DFT results

Crystal; System; Functional; Remark; Forward intrinsic coercive field (maximum-slope estimate from the switching path) [MV/cm]; Intrinsic coercive field from max. dE/dP along the path, backward switching [MV/cm]
wurtzite GaN with Sr on 8.33% of the cation sites and Zr on 8.33% of the cation sites; stress-free, one quasi-random Ga40Sr4Zr4N48 cell, uniform polarization reversal through the layered hexagonal structure; r2SCAN+rVV10; "this method missed its lab check; real films switch at far lower fields"; 33.9; 30.4
Hf0.5Zr0.5O2:Te (Pca2₁, Te on 12.5% of cation sites); cell relaxed to zero stress, single Hf14Zr14Te4O64 SQS, all units switched together via the tetragonal structure; LDA; "the same calculation in r2SCAN+rVV10 missed its lab check; the tetragonal structure is distorted; real films switch at far lower fields"; 25.4; 32.1
ZrO2:Ti (Pca2₁, Ti on 6.25% of cation sites); (001) layer under equibiaxial strain of +1%, one Zr30Ti2O64 special quasi-random cell, domain-wall-free switching with interchange of spacer and polar sublayers; r2SCAN; "the same calculation in r2SCAN+rVV10 missed its lab check; real films switch at far lower fields"; 23.9; 20.3
Sc-doped wurtzite AlN with Sc on 25% of cation sites; (0001) layer under equibiaxial strain of +3%, one Al36Sc12N48 special quasi-random cell, domain-wall-free polarity inversion through the h-BN-like layered structure; r2SCAN; "the same calculation in r2SCAN+rVV10 missed its lab check; real films switch at far lower fields"; 14.2; 13.6
ZrO2:Y (Pca2₁, 6.25% cation-site substitution, 1.56% of O sites vacant for charge balance); (111) layer under equibiaxial strain of -1%, one Zr30Y2O63 special quasi-random cell, domain-wall-free switching with interchange of spacer and polar sublayers; LDA; "the same calculation in r2SCAN+rVV10 missed its lab check; real films switch at far lower fields"; 9.2; 7.2
Hf0.5Zr0.5O2:Dy (Pca2₁, 6.25% cation-site substitution, 1.56% of O sites vacant for charge balance); cell relaxed to zero stress, single Hf15Zr15Dy2O63 SQS, all units switched together through Pbcm, oxygen penetrating the cation planes; r2SCAN; "the same calculation in r2SCAN+rVV10 missed its lab check; real films switch at far lower fields"; 17.8; 16.9
Ta-substituted orthorhombic Pca2_1 HfO2 (Ta on 12.5% of cation sites) compensated by vacancies on 3.12% of cation sites; cell relaxed to zero stress, single Hf27Ta4O64 SQS, all units switched together through Pbcm, oxygen penetrating the cation planes; r2SCAN; "the same calculation in r2SCAN+rVV10 missed its lab check; real films switch at far lower fields"; 20.6; 22.7
La-doped wurtzite AlN with La on 8.33% of cation sites; (0001) layer under equibiaxial strain of +1%, one Al44La4N48 special quasi-random cell, domain-wall-free polarity inversion through the h-BN-like layered structure; r2SCAN; "the same calculation in r2SCAN+rVV10 missed its lab check; real films switch at far lower fields"; 32.6; 32.1
Hf0.5Zr0.5O2:Sn (Pca2₁, Sn on 6.25% of cation sites); cell relaxed to zero stress, single Hf15Zr15Sn2O64 SQS, all units switched together through Pbcm, oxygen penetrating the cation planes; PBEsol; "the same calculation in r2SCAN+rVV10 missed its lab check; real films switch at far lower fields"; 15.5; 15.6
ZrO2:Ca (Pca2₁, 3.12% cation-site substitution, 1.56% of O sites vacant for charge balance); (111) layer under equibiaxial strain of -2%, one Zr31CaO63 special quasi-random cell, domain-wall-free switching with interchange of spacer and polar sublayers; r2SCAN+rVV10; "this method missed its lab check; real films switch at far lower fields"; 8.3; 5.1
Hf0.5Zr0.5O2:Bi (Pca2₁, 12.5% cation-site substitution, 3.12% of O sites vacant for charge balance); all stresses relaxed to zero, one SQS model Hf14Zr14Bi4O62, homogeneous (not domain-wall) switching with polar and spacer layers swapped; PBEsol; "the same calculation in r2SCAN+rVV10 missed its lab check; real films switch at far lower fields"; 9.9; 2.6
wurtzite GaN alloyed with Mg and Si at 25% and 25% of the cation sites, respectively; zero stress, single Ga24Mg12Si12N48 SQS, homogeneous polarization switching via the nonpolar h-BN-like phase; PBEsol; "the same calculation in r2SCAN+rVV10 missed its lab check; real films switch at far lower fields"; 39.9; 39.5
ZrO2:Gd (Pca2₁, 6.25% cation-site substitution, 1.56% of O sites vacant for charge balance); (111) thin film, in-plane biaxial strain -1%, one Zr30Gd2O63 quasirandom supercell, homogeneous ferroelectric switching along the Pbcm path in which O²⁻ penetrates the cation planes; LDA; "the same calculation in r2SCAN+rVV10 missed its lab check; real films switch at far lower fields"; 15.6; 14.3
polar orthorhombic (Pca21) HfO2 with Si on 6.25% of the cation sites; (111) film at 0% biaxial strain, one quasi-random Hf30Si2O64 cell, uniform polarization reversal with the polar and spacer layers swapping roles; PBEsol; "the same calculation in r2SCAN+rVV10 missed its lab check; another path to the same state is lower; real films switch at far lower fields"; 9.0; 9.3
Lu-doped wurtzite GaN with Lu on 4.17% of cation sites; zero stress, single Ga46Lu2N48 SQS, homogeneous polarization switching via the nonpolar h-BN-like phase; r2SCAN; "the same calculation in r2SCAN+rVV10 missed its lab check; real films switch at far lower fields"; 37.6; 37.5
Sc-doped wurtzite AlN with Sc on 16.7% of cation sites; (0001) layer under equibiaxial strain of -2%, one Al40Sc8N48 special quasi-random cell, domain-wall-free polarity inversion through the h-BN-like layered structure; r2SCAN; "the same calculation in r2SCAN+rVV10 missed its lab check; real films switch at far lower fields"; 39.3; 39.4